Q: What does r2SCAN + SOC give for valence-band holes in MgHfN2 in I41/amd, no. 141?
A: The highest power factor over relaxation time (300 K) is 7.4 ×10¹⁰ W/(m K² s), the highest power factor over relaxation time (600 K) is 27 ×10¹⁰ W/(m K² s) and the highest power factor over relaxation time (900 K) is 56 ×10¹⁰ W/(m K² s).

Task: estimate the r2SCAN + SOC result for electrons in SiSe in Cmc21 (remark: The undoped crystal's own electrons and holes change the coefficient by 10 μV/K or more up to 10¹⁸ per cm³ at 600 K and up to 10¹⁹ at 900 K, and the second set's often at heavier doping and lower temperature too. Those values hang on the gap, and on giving electrons and holes the same relaxation time. r2SCAN usually makes a gap too narrow. HSE06 gives these bands a gap of 1.01 eV).
Answer: highest power factor over relaxation time (with a coefficient of at least 100 microvolt per K, 300 K) 6.0 ×10¹⁰ W/(m K² s) and highest power factor over relaxation time (with a coefficient of at least 100 microvolt per K, 900 K) 33 ×10¹⁰ W/(m K² s)

Q: What does HSE06 + SOC give for valence-band holes in Rb2CdO2 in Pbcn, no. 60 (remark: The holes are so heavy that they may hop rather than move in bands, which the calculation assumes)?
A: The highest power factor over relaxation time (300 K) is 9.7 ×10¹⁰ W/(m K² s), the highest power factor over relaxation time (600 K) is 15 ×10¹⁰ W/(m K² s) and the highest power factor over relaxation time (900 K) is 17 ×10¹⁰ W/(m K² s).

Q: What does HSE06 + SOC give for valence-band holes in lead palladium oxide in Imma, no. 74?
A: The highest power factor over relaxation time (with a coefficient of at least 100 microvolt per K, 900 K) is 13 ×10¹⁰ W/(m K² s).

Task: estimate the r2SCAN + SOC result for holes in AsP3 in Cm (remark: The undoped crystal's own electrons and holes change the coefficient by 10 μV/K or more up to 10¹⁹ per cm³ at 300 K, up to 10²⁰ at 600 K and up to 10²⁰ at 900 K, and the second set's often at heavier doping and lower temperature too. Those values, of which some even have their sign reversed, hang on the gap, and on giving electrons and holes the same relaxation time. r2SCAN usually makes a gap too narrow. HSE06 gives these bands a gap of 0.55 eV).
Answer: highest power factor over relaxation time (300 K) 9.3 ×10¹⁰ W/(m K² s), highest power factor over relaxation time (600 K) 20 ×10¹⁰ W/(m K² s) and highest power factor over relaxation time (900 K) 29 ×10¹⁰ W/(m K² s)

Q: What does HSE06 + SOC give for valence-band holes in Nb2Ru3Si2 in R3m, no. 160?
A: The highest power factor over relaxation time (with a coefficient of at least 100 microvolt per K, 300 K) is 11 ×10¹⁰ W/(m K² s).

Task: estimate the HSE06 + SOC result for valence-band holes in Y3In3TiS8 in R-3m, no. 166.
Answer: highest power factor over relaxation time (with a coefficient of at least 100 microvolt per K, 900 K) 14 ×10¹⁰ W/(m K² s)

Task: estimate the HSE06 + SOC result for CB electrons in brownmillerite dicalcium aluminate.
Answer: highest power factor over relaxation time (300 K) 2.8 ×10¹⁰ W/(m K² s), highest power factor over relaxation time (600 K) 7.6 ×10¹⁰ W/(m K² s) and highest power factor over relaxation time (900 K) 13 ×10¹⁰ W/(m K² s)

Q: What does HSE06 + SOC give for holes in Ba2Ca2BiSbS in I4mm?
A: The highest power factor over relaxation time (300 K) is 5.0 ×10¹⁰ W/(m K² s), the highest power factor over relaxation time (600 K) is 10 ×10¹⁰ W/(m K² s) and the highest power factor over relaxation time (900 K) is 16 ×10¹⁰ W/(m K² s).

Q: What does HSE06 + SOC give for valence-band holes in MgHg2CdSe4 in I-42m, no. 121?
A: The highest power factor over relaxation time (300 K) is 7.1 ×10¹⁰ W/(m K² s), the highest power factor over relaxation time (600 K) is 25 ×10¹⁰ W/(m K² s) and the highest power factor over relaxation time (900 K) is 47 ×10¹⁰ W/(m K² s).

Q: What does HSE06 + SOC give for CB electrons in HgCdTeSe in R3m, no. 160?
A: The highest power factor over relaxation time (with a coefficient of at least 100 microvolt per K, 600 K) is 2.0 ×10¹⁰ W/(m K² s) and the highest power factor over relaxation time (with a coefficient of at least 100 microvolt per K, 900 K) is 4.1 ×10¹⁰ W/(m K² s).

Task: estimate the r2SCAN + SOC result for valence-band holes in Ga3AlN4 in P-43m, no. 215.
Answer: highest power factor over relaxation time (300 K) 29 ×10¹⁰ W/(m K² s), highest power factor over relaxation time (600 K) 73 ×10¹⁰ W/(m K² s) and highest power factor over relaxation time (900 K) 110 ×10¹⁰ W/(m K² s)